DFT results

Formula, Space group, Case, Method, Remark, Integrated p spin density inside the atomic PAW sphere [electrons]
α-aluminium oxide, -, "Ca_Al, charge 0, spin 1/2, about C1 symmetry, nucleus: O with 4 Al at 1.87 to 2.15 Å and 1 O at 2.12 Å, 2.12 Å from the atom with the most spin", HSE06 hybrid DFT, -, 0.392
α-quartz silicon(IV) oxide, No. 154, "(S_O + Ge_Si) complex, charge -1, spin 1/2, about C1 symmetry, nucleus: O with 1 Si at 1.59 Å and 1 Ge at 1.81 Å, 1.81 Å from the atom with the most spin", HSE06 hybrid DFT, "a lower, rearranged state exists", 0.020
monoclinic HfO2, P21/c, "Sc on Hf's site next to Si on Hf's site, charge 0, spin 1/2, about C1 symmetry, nucleus: O with 1 Si at 1.73 Å and 1 Hf at 2.21 Å, with the most spin", HSE06 hybrid DFT, "a lower, rearranged state exists", 0.442
ordered Hf0.5Zr0.5O2, No. 7, "Cr_Hf, polar orthorhombic phase, Hf and Zr in alternate (001) planes, charge 0, spin 1, about C1 symmetry, nucleus: O with 1 Cr at 1.79 Å, 1 Hf at 2.32 Å and 1 Zr at 2.32 Å, 1.79 Å from the atom with the most spin", HSE06 hybrid DFT, -, -0.064
beta-Ga2O3, C2/m, "Ca on Ga's site, charge +1, spin 1, on the Ga site with 6 O at a mean 2.00 Å, about C1 symmetry, nucleus: O with 3 Ga at 1.91 to 2.06 Å, 4.92 Å from the atom with the most spin", HSE06 hybrid DFT, -, 0.332
cubic yttrium(III) oxide, -, "(Ge_Y + Ca_Y) complex, charge +2, spin 1, on the Y site with 6 O at a mean 2.28 Å and the Y site with 6 O at a mean 2.28 Å, about C1 symmetry, nucleus: O with 1 Ge at 1.78 Å, 2 Y at 2.46 to 2.64 Å and 1 Ca at 2.68 Å, 3.08 Å from the atom with the most spin", HSE06 hybrid DFT, -, 0.056
A-type lanthanum(III) oxide, -, "(O_i + Y_La) complex, charge -1, spin 1/2, about Cs symmetry, nucleus: O with 1 O at 2.09 Å, 1 Y at 2.17 Å and 2 La at 2.39 Å, part of the defect and with the most spin", HSE06 hybrid DFT, this charge is never the stable one, 0.456
magnesium monoxide, -, "(Na_Mg + N_O) complex, charge +3, spin 1/2, about C1 symmetry, nucleus: O with 5 Mg at 2.02 to 2.14 Å and 1 Na at 2.27 Å, 2.47 Å from the atom with the most spin", HSE06 hybrid DFT, -, 0.058